Simulation summary

Compound & Space group & Case & Theory & Remark & Result \\
\hline
Ba$_2$GeTe$_2$Se$_2$ & P2$_1$/m & La at the Ba position (La$_{\mathrm{Ba}}$), Wyckoff site 2e at 0.22, 0.25, 0.05, growth conditions giving the lowest defect formation energy & r²SCAN+rVV10 with HSE06 band edges & - & formation energy with Fermi level at valence band top (charge +1) -0.37 eV \\
Sc$_5$Si$_3$ & P6$_3$/mcm & dilute Ga impurity & r2SCAN & it replaces Si & heat of solution at saturation 0.02 eV; change of volume 3.3 Å³ per solute atom \\
Cu$_2$Al$_2$Te$_3$S & C2 & (1 1 0)-oriented surface, Cu termination above Te, from the bulk band edges & r²SCAN+rVV10 & - & electron affinity 3.57 eV \\
CuSn2As3 & Cc & (11-1) surface, ending in CuSn over As and, on the other side, ending in 2 As over CuSn & r²SCAN+rVV10 & - & mean surface energy 0.74 J/m²; mean tensile surface stress averaged over directions 0.8 N/m \\
BaMgTe$_2$ & Pnma & La at the Ba position (La$_{\mathrm{Ba}}$) & DD-RSH-CAM & - & transition level above valence band (+1/0) 2.22 eV; transition level below conduction band (+1/0) 0.06 eV \\
rock-salt YS & Fm-3m & (1 1 0)-oriented surface, half a layer of YS termination above YS & r2SCAN & - & work function 2.20 eV \\
BiCuOTe & P4/nmm & (101) surface, ending in Te over CuO & r2SCAN & - & tensile surface stress averaged over directions -0.3 N/m \\
monoclinic InSe & - & (0 0 1)-oriented surface, Se termination above In & r²SCAN+rVV10 & - & cleavage energy 29.5 meV/Å²; tensile surface stress averaged over directions 0.7 N/m \\
Ga$_2$Te$_5$ & I4/m & neutral Te vacancy (V$_{\mathrm{Te}}$), 2a position, fractional coordinates 0, 0, 0, tellurium-rich environment & r²SCAN+rVV10 & - & unrelaxed formation energy 1.84 eV \\
hexagonal La2O3 & P-3m1 & N on O's site next to Sr on La's site & HSE06 & the host may rearrange around N_O–Sr_La(+2); the host may rearrange around N_O(+3); N_O(+3) may not be converged & binding energy (positive if they attract) (N_O(+3) + Sr_La(-1) → N_O–Sr_La(+2)) 0.73 eV \\
Cu2FeSnSe4 & I-42m & (101) surface, ending in Se over Cu, from the bulk band edges & r2SCAN & - & ionization energy 6.14 eV \\
double perovskite Ba$_2$CaTeO$_6$ & - & Ca antisite on the Ba site (Ca$_{\mathrm{Ba}}$) & DD-RSH-CAM & - & transition level above valence band (+2/+1) 1.16 eV; transition level below conduction band (+2/+1) 5.73 eV; transition level above valence band (+1/0) 1.37 eV; transition level below conduction band (+1/0) 5.52 eV; transition level above valence band (0/-2) 5.93 eV; transition level below conduction band (0/-2) 0.96 eV \\
Y$_3$Au$_3$Sb$_4$ & I-43d & Y vacancy (V$_{\mathrm{Y}}$) & r²SCAN with HSE06 band edges & further charges may be stable & zero phonon line (electron capture at charge -2) 0.68 eV; relaxation energy (electron capture at charge -2) 0.05 eV; emission peak if radiative (electron capture at charge -2) 0.63 eV; emission width at 300 K (electron capture at charge -2) 0.12 eV \\
CuAlSeS & I2$_1$2$_1$2$_1$ & (0 1 1)-oriented surface, Cu termination above S, from the bulk band edges & r2SCAN & - & ionization energy 5.35 eV \\
LuCoC & P4$_2$/mmc & - & r2SCAN & - & nearest neighbours (Co–C) 1.80 Å; nearest neighbours (Lu–C) 2.44 Å \\
ordered Mg$_{0.8}$Cd$_{0.2}$S & I-4m2 & Li at the Mg position (Li$_{\mathrm{Mg}}$), Wyckoff site 4e at 0, 0, 0.4, growth conditions giving the lowest defect formation energy & r²SCAN with HSE06 band edges & - & formation energy with Fermi level in mid gap 0.27 eV \\
Ba3Ti3O6(BO3)2 & P-62m & neutral Ba vacancy, Ba-rich & r2SCAN & - & change of net moment 0.0 μB \\
Sr$_2$SnO$_4$ & Cmce & Sr vacancy (V$_{\mathrm{Sr}}$), growth conditions most conducive to defect formation & r²SCAN with HSE06 band edges & - & formation energy with Fermi level at valence band top (charge +1) 2.48 eV; formation energy with Fermi level at valence band top (charge -1) 4.87 eV; formation energy with Fermi level at valence band top (charge -2) 6.47 eV \\
antipolar orthorhombic ZrO$_2$ & - & O interstitial (O$_{\mathrm{i}}$), growth conditions most conducive to defect formation & r²SCAN with HSE06 band edges & further charges may be stable & formation energy with Fermi level in mid gap 2.20 eV \\
Sr$_6$Sc$_2$Al$_4$O$_{15}$ & C2 & (1 0 0)-oriented surface, O termination above SrScO and Al, from the bulk band edges & r2SCAN & - & electron affinity 0.22 eV \\
La$_2$Zr$_2$O$_7$ pyrochlore & - & F at the O position (F$_{\mathrm{O}}$), 48f position, fractional coordinates 0.42, 0.12, 0.12, synthesis conditions most favouring the defect & r²SCAN with HSE06 band edges & - & formation energy with Fermi level in mid gap -1.34 eV \\
CrTa2O6 & P42/mnm & (001) surface, ending in half a plane of CrO2 over TaO2 & r2SCAN & - & outer atoms move out from slab middle (Cr) 0.49 Å \\
BaAl(BO$_3$)F$_2$ & P-62c & Al vacancy (V$_{\mathrm{Al}}$), growth conditions most conducive to defect formation & r²SCAN with HSE06 band edges & - & formation energy with Fermi level at valence band top (charge -3) 14.33 eV \\
Sr3In11 & Immm & (011) surface, ending in In over In and Sr and, on the other side, ending in In over Sr & r2SCAN & - & mean surface energy 0.55 J/m²; mean tensile surface stress averaged over directions 1.0 N/m \\